First-principles data

r2SCAN+rVV10 gives a free-standing (011) film of 12 cation layers cut from polar orthorhombic (Pca21) Hf0.5Zr0.5O2 (polar axis c, Hf and Zr in alternate planes, bare, faces named by its polarization as cut) (remark: not checked against measurements; the film left that phase as it relaxed, and what it became depends on the search) an avg. O bond length (O CN = 3, negative polar face) of 2.15 Å and an avg. O Bader charge (bound to 3 cations, negative polar face) of -1.31 e.
r2SCAN+rVV10 predicts that a free-standing rhombohedral (R3) HfO2(111) slab with 2 cation layers (indices referred to a 5.1 × 5.1 × 5.1 Å cell, clean surfaces, faces labeled by the as-cut polarization) (remark: not checked against measurements; the film left that phase as it relaxed, and what it became depends on the search) has a ⟨M–O⟩ bond length of 3-coordinated O at the positive polar (P⁺) termination of 2.20 Å, a mean QTAIM charge of O with 3 nearest-neighbour cations at the polarisation's positive face of -1.35 e, a ⟨M–O⟩ bond length of 4-coordinated O at the positive polar (P⁺) termination of 2.16 Å and a mean QTAIM charge of O with 4 nearest-neighbour cations at the polarisation's positive face of -1.33 e.
r2SCAN+rVV10 predicts that a freestanding anatase (I41/amd) TiO2 (112) slab with 6 cation layers (2 Cl in place of one O, substitution density 1 per 29 Å² on each surface) (remark: not checked against measurements) has an avg. bond length of surface O (CN = 3) of 1.94 Å and an average net atomic charge (Bader) of surface oxygen with 3 cation neighbors of -1.17 e.
r2SCAN+rVV10 gives a vacuum-separated ZrO2 (011) slab containing 8 cation layers and constructed from the monoclinic structure (space group P21/c) (surface loading of 1 H2O for every 38 Å² of each face) (remark: not checked against measurements) an avg. bond length of surface O (CN = 3) of 2.12 Å, an average net atomic charge (Bader) of surface oxygen with 3 cation neighbors of -1.32 e, a ⟨dM–OH⟩ for 1-coordinate surface OH of 1.96 Å, a mean Bader charge qB of surface OH ligands bound to 1 metal centre of -0.67 e, a ⟨dM–OH⟩ for surface μ_2-OH of 2.22 Å and a ⟨q_Bader⟩ of μ_2-OH at the surface of -0.69 e.
r2SCAN+rVV10 predicts that a freestanding (10-10)-oriented film of wurtzite ZnO (P63mc, 2 cation layers thick) (without adsorbed species) (remark: not checked against measurements; the film left that phase as it relaxed, and what it became depends on the search) has an avg. bond length of surface O (CN = 3) of 1.87 Å, an average net atomic charge (Bader) of surface oxygen with 3 cation neighbors of -1.22 e, an avg. bond length of surface O (CN = 4) of 1.96 Å and an average net atomic charge (Bader) of surface oxygen with 4 cation neighbors of -1.26 e.
r2SCAN+rVV10 gives a β-Ga2O3(-201) slab in vacuum (10 cation layers, bulk space group C2/m) (Miller indices referred to a 12.2 × 3.0 × 5.8 Å cell, clean surface) (remark: not checked against measurements) an avg. bond length of surface O (CN = 3) of 1.89 Å, an average net atomic charge (Bader) of surface oxygen with 3 cation neighbors of -1.26 e, an avg. bond length of surface O (CN = 4) of 2.04 Å and an average net atomic charge (Bader) of surface oxygen with 4 cation neighbors of -1.31 e.
r2SCAN+rVV10 predicts that a theta-Al2O3 (100) slab model (space group C2/m, 6 cation layers, no substrate) (indexed with a = 11.8 Å, b = 2.9 Å, c = 5.6 Å, (2×1) slab, each surface with 5 adsorbed H2O per 33 Å²) (remark: not checked against measurements; some molecules are loosely bound and turn easily; sensitive to the arrangement of H) has an average metal–oxygen bond distance for O bonded to 3 cations on the side with the higher vacuum level of 1.88 Å, a mean net atomic charge from Bader analysis for oxygen bonded to 3 cations at the surface with the higher vacuum energy level of -1.65 e, a mean Bader charge of H2O bound to no cations (at the face with the higher vacuum level) of -0.01 e, an average cation–H2O bond length for H2O coordinated to 1 cation on the higher-vacuum-level face of 2.07 Å and a mean QTAIM charge of H2O bonded to 1 cation at the surface with the higher vacuum energy level of -0.03 e.
r2SCAN+rVV10 gives a freestanding (100)-oriented rutile SnO2 (P42/mnm) film 6 cation layers thick (2×1 cell, with 1 × (O replaced by 2 Cl) on each face per 30 Å² cell) (remark: not checked against measurements) an avg. bond length of surface O (CN = 3) of 2.08 Å and an average net atomic charge (Bader) of surface oxygen with 3 cation neighbors of -1.27 e.